{"compound": "rock salt magnesium oxide", "system": "In substitutional on Mg (In(Mg)), chemical potentials referenced to the elemental phases", "method": "rev-vdW-DF2 with HSE06 band edges", "remark": "not checked against measurements", "formation energy with the Fermi level at midgap [eV]": 3.87, "q minimizing the formation energy E_f(q) at E_F = E_g/2 above the VBM [e]": 1}
{"compound": "ordered Hf0.5Zr0.5O2", "space_group": "P2_1", "system": "Cu substitutional on Hf (Cu(Hf)), ordered structure, atoms exchanged with the bulk elements", "method": "rev-vdW-DF2 with HSE06 band edges", "remark": "not checked against measurements", "formation energy with the Fermi level at midgap [eV]": 9.05, "q minimizing the formation energy E_f(q) at E_F = E_g/2 above the VBM [e]": -2}
{"compound": "α-aluminium fluoride", "system": "Ti in an interstitial position (Ti(i)), chemical potentials referenced to the elemental phases", "method": "HSE06", "remark": "a lower state may be missing; a hybrid suits this metal reservoir poorly; not checked against measurements", "formation energy with the Fermi level at midgap [eV]": 0.30, "q minimizing the formation energy E_f(q) at E_F = E_g/2 above the VBM [e]": 2, "formation energy (charge +3, Fermi level at VBM) [eV]": -13.83, "formation energy (charge +2, Fermi level at VBM) [eV]": -10.23, "formation energy (charge +1, Fermi level at VBM) [eV]": -2.30, "formation energy (charge 0, Fermi level at VBM) [eV]": 5.94}
{"compound": "zinc blende Ge0.5Si0.5", "system": "Ni substitutional on Ge (Ni(Ge)), chemical potentials referenced to the elemental phases", "method": "r²SCAN with HSE06 band edges", "remark": "not checked against measurements", "formation energy with the Fermi level at midgap [eV]": 1.45, "q minimizing the formation energy E_f(q) at E_F = E_g/2 above the VBM [e]": -1}
{"compound": "t-hafnia", "system": "C in an interstitial position (C(i)), chemical potentials referenced to the elemental phases", "method": "r²SCAN with HSE06 band edges", "remark": "a lower state may be missing; not checked against measurements", "formation energy with the Fermi level at midgap [eV]": 4.28, "q minimizing the formation energy E_f(q) at E_F = E_g/2 above the VBM [e]": 4}
{"compound": "zinc blende indium arsenide", "system": "B substitutional on In (B(In)), chemical potentials referenced to the elemental phases", "method": "rev-vdW-DF2 with HSE06 band edges", "remark": "not checked against measurements", "formation energy with the Fermi level at midgap [eV]": 1.45, "q minimizing the formation energy E_f(q) at E_F = E_g/2 above the VBM [e]": 0.00}
{"compound": "ferroelectric orthorhombic zirconium dioxide", "system": "Ti in an interstitial position (Ti(i)), chemical potentials referenced to the elemental phases", "method": "rev-vdW-DF2 with HSE06 band edges", "remark": "a lower state may be missing; not checked against measurements", "formation energy with the Fermi level at midgap [eV]": 0.63, "q minimizing the formation energy E_f(q) at E_F = E_g/2 above the VBM [e]": 3}
{"compound": "Al7BN8", "space_group": "Cm", "system": "H in an interstitial position (H(i)), ordered structure, atoms exchanged with the bulk elements", "method": "r²SCAN with HSE06 band edges", "remark": "a lower state may be missing; not checked against measurements", "formation energy with the Fermi level at midgap [eV]": -0.17, "q minimizing the formation energy E_f(q) at E_F = E_g/2 above the VBM [e]": 1}
{"compound": "rhombohedral antimony(III) telluride", "space_group": "R-3m", "system": "La substitutional on Sb (La(Sb)), chemical potentials referenced to the elemental phases", "method": "r²SCAN+rVV10 with HSE06 band edges", "remark": "an unsure finite-size correction; not checked against measurements", "formation energy with the Fermi level at midgap [eV]": -3.64, "q minimizing the formation energy E_f(q) at E_F = E_g/2 above the VBM [e]": 0.00}
{"compound": "2H-molybdenum diselenide", "space_group": "P6_3/mmc", "system": "B in an interstitial position (B(i)), chemical potentials referenced to the elemental phases", "method": "r²SCAN+rVV10 with HSE06 band edges", "remark": "a lower state may be missing; not checked against measurements", "formation energy with the Fermi level at midgap [eV]": 2.81, "q minimizing the formation energy E_f(q) at E_F = E_g/2 above the VBM [e]": 0.00}
{"compound": "ferroelectric strontium bismuth tantalate", "system": "Ga substitutional on Bi (Ga(Bi)), chemical potentials referenced to the elemental phases", "method": "HSE06", "remark": "not checked against measurements", "formation energy with the Fermi level at midgap [eV]": -0.70, "q minimizing the formation energy E_f(q) at E_F = E_g/2 above the VBM [e]": 0.00, "formation energy (charge 0, Fermi level at VBM) [eV]": -0.70}
{"compound": "wurtzite gallium nitride", "system": "Y substitutional on Ga (Y(Ga)), chemical potentials referenced to the elemental phases", "method": "rev-vdW-DF2 with HSE06 band edges", "remark": "not checked against measurements", "formation energy with the Fermi level at midgap [eV]": -0.85, "q minimizing the formation energy E_f(q) at E_F = E_g/2 above the VBM [e]": 0.00}
{"compound": "ordered Ge0.25Si0.75", "space_group": "P-4m2", "system": "Mn substitutional on Ge (Mn(Ge)), ordered structure, atoms exchanged with the bulk elements", "method": "r²SCAN with HSE06 band edges", "remark": "not checked against measurements", "formation energy with the Fermi level at midgap [eV]": 1.86, "q minimizing the formation energy E_f(q) at E_F = E_g/2 above the VBM [e]": 0.00}
{"compound": "c-boron nitride", "system": "Y substitutional on B (Y(B)), chemical potentials referenced to the elemental phases", "method": "HSE06", "remark": "not converged with the cell's size; a hybrid suits this metal reservoir poorly; not checked against measurements", "formation energy with the Fermi level at midgap [eV]": 9.71, "q minimizing the formation energy E_f(q) at E_F = E_g/2 above the VBM [e]": 0.00, "formation energy (charge 0, Fermi level at VBM) [eV]": 9.71}
{"compound": "cubic indium phosphide", "space_group": "F-43m", "system": "Ca substitutional on In (Ca(In)), chemical potentials referenced to the elemental phases", "method": "r²SCAN+rVV10 with HSE06 band edges", "remark": "not checked against measurements", "formation energy with the Fermi level at midgap [eV]": -0.25, "q minimizing the formation energy E_f(q) at E_F = E_g/2 above the VBM [e]": -1}
{"compound": "indium gallium zinc oxide", "space_group": "R3m", "system": "Ba substitutional on Ga (Ba(Ga)), chemical potentials referenced to the elemental phases", "method": "r²SCAN with HSE06 band edges", "remark": "not converged with the cell's size; not checked against measurements", "formation energy with the Fermi level at midgap [eV]": 2.83, "q minimizing the formation energy E_f(q) at E_F = E_g/2 above the VBM [e]": -1}
{"compound": "CuAu-ordered Ga0.5Al0.5As", "system": "Ag substitutional on Ga (Ag(Ga)), ordered structure, atoms exchanged with the bulk elements", "method": "r²SCAN with HSE06 band edges", "remark": "not checked against measurements", "formation energy with the Fermi level at midgap [eV]": 2.33, "q minimizing the formation energy E_f(q) at E_F = E_g/2 above the VBM [e]": -2}
{"compound": "rutile TiO2", "space_group": "P42/mnm", "system": "B on O's site, with the pure elements as reservoirs", "method": "r²SCAN with HSE06 band edges", "remark": "an unsure finite-size correction; not checked against measurements", "formation energy with the Fermi level at midgap [eV]": -2.30, "q minimizing the formation energy E_f(q) at E_F = E_g/2 above the VBM [e]": 5}
{"compound": "alpha-arsenic selenide", "system": "O substitutional on Se (O(Se)), Wyckoff site 4e with 2 As neighbors at an average distance of 2.41 Å, chemical potentials set to those of the pure elements", "method": "HSE06", "remark": "a lower state may be missing; not checked against measurements", "formation energy with the Fermi level at midgap [eV]": -1.42, "q minimizing the formation energy E_f(q) at E_F = E_g/2 above the VBM [e]": 0.00, "formation energy (charge 0, Fermi level at VBM) [eV]": -1.42}
{"compound": "α-gallium(III) oxide", "system": "Zn substitutional on Ga (Zn(Ga)), chemical potentials referenced to the elemental phases", "method": "r²SCAN with HSE06 band edges", "remark": "not checked against measurements", "formation energy with the Fermi level at midgap [eV]": 2.18, "q minimizing the formation energy E_f(q) at E_F = E_g/2 above the VBM [e]": -1}
{"compound": "beta-Si3N4", "space_group": "P63/m", "system": "Re on Si's site, with the pure elements as reservoirs", "method": "r²SCAN with HSE06 band edges", "remark": "not checked against measurements", "formation energy with the Fermi level at midgap [eV]": 6.25, "q minimizing the formation energy E_f(q) at E_F = E_g/2 above the VBM [e]": 0.00}
{"compound": "rhombohedral germanium telluride", "system": "vanadium substitutional on Ge, chemical potentials referenced to the elemental phases", "method": "rev-vdW-DF2 with HSE06 band edges", "remark": "not checked against measurements", "formation energy with the Fermi level at midgap [eV]": 0.37, "q minimizing the formation energy E_f(q) at E_F = E_g/2 above the VBM [e]": 0.00}
{"compound": "B-tantala", "space_group": "C2/c", "system": "F in an interstitial position (F(i)), chemical potentials referenced to the elemental phases", "method": "rev-vdW-DF2 with HSE06 band edges", "remark": "a lower state may be missing; not checked against measurements", "formation energy with the Fermi level at midgap [eV]": -0.25, "q minimizing the formation energy E_f(q) at E_F = E_g/2 above the VBM [e]": -1}
{"compound": "w-aluminum nitride", "system": "vanadium substitutional on Al, chemical potentials referenced to the elemental phases", "method": "r²SCAN with HSE06 band edges", "remark": "not checked against measurements", "formation energy with the Fermi level at midgap [eV]": 2.07, "q minimizing the formation energy E_f(q) at E_F = E_g/2 above the VBM [e]": 0.00}
{"compound": "cubic aluminum phosphide", "system": "Na substitutional on Al (Na(Al)), chemical potentials referenced to the elemental phases", "method": "HSE06", "remark": "not checked against measurements", "formation energy with the Fermi level at midgap [eV]": 3.81, "q minimizing the formation energy E_f(q) at E_F = E_g/2 above the VBM [e]": -1, "formation energy (charge +1, Fermi level at VBM) [eV]": 3.81, "formation energy (charge 0, Fermi level at VBM) [eV]": 4.04, "formation energy (charge -1, Fermi level at VBM) [eV]": 4.96, "formation energy (charge -2, Fermi level at VBM) [eV]": 6.12}
{"compound": "zinc blende aluminum antimonide", "system": "Ga substitutional on Al (Ga(Al)), chemical potentials referenced to the elemental phases", "method": "HSE06", "remark": "not checked against measurements", "formation energy with the Fermi level at midgap [eV]": 0.08, "q minimizing the formation energy E_f(q) at E_F = E_g/2 above the VBM [e]": 0.00, "formation energy (charge 0, Fermi level at VBM) [eV]": 0.08}
{"compound": "Ge4Se3S", "space_group": "P-1", "system": "As on S's site, an ordered alloy, with the pure elements as reservoirs", "method": "HSE06", "remark": "not checked against measurements", "formation energy with the Fermi level at midgap [eV]": 0.90, "q minimizing the formation energy E_f(q) at E_F = E_g/2 above the VBM [e]": -1, "formation energy (charge 0, Fermi level at VBM) [eV]": 1.50, "formation energy (charge -1, Fermi level at VBM) [eV]": 1.63}
{"compound": "rhombohedral lithium niobate", "space_group": "R3c", "system": "Al substitutional on Nb (Al(Nb)), chemical potentials referenced to the elemental phases", "method": "rev-vdW-DF2 with HSE06 band edges", "remark": "not checked against measurements", "formation energy with the Fermi level at midgap [eV]": 2.39, "q minimizing the formation energy E_f(q) at E_F = E_g/2 above the VBM [e]": -2}
{"compound": "2H-tungsten disulfide", "system": "Mo substitutional on W (Mo(W)), chemical potentials referenced to the elemental phases", "method": "rev-vdW-DF2 with HSE06 band edges", "remark": "not checked against measurements", "formation energy with the Fermi level at midgap [eV]": -0.23, "q minimizing the formation energy E_f(q) at E_F = E_g/2 above the VBM [e]": 0.00}
{"compound": "tetragonal PbTiO3", "space_group": "P4mm", "system": "Si on Ti's site, with the pure elements as reservoirs", "method": "rev-vdW-DF2 with HSE06 band edges", "remark": "not checked against measurements", "formation energy with the Fermi level at midgap [eV]": 2.12, "q minimizing the formation energy E_f(q) at E_F = E_g/2 above the VBM [e]": 0.00}
{"compound": "ferroelectric lithium tantalate", "space_group": "R3c", "system": "As substitutional on Ta (As(Ta)), chemical potentials referenced to the elemental phases", "method": "r²SCAN with HSE06 band edges", "remark": "not checked against measurements", "formation energy with the Fermi level at midgap [eV]": 7.05, "q minimizing the formation energy E_f(q) at E_F = E_g/2 above the VBM [e]": 0.00}
{"compound": "cubic STO", "space_group": "Pm-3m", "system": "Mg substitutional on Ti (Mg(Ti)), chemical potentials referenced to the elemental phases", "method": "rev-vdW-DF2 with HSE06 band edges", "remark": "not checked against measurements", "formation energy with the Fermi level at midgap [eV]": 3.73, "q minimizing the formation energy E_f(q) at E_F = E_g/2 above the VBM [e]": -2}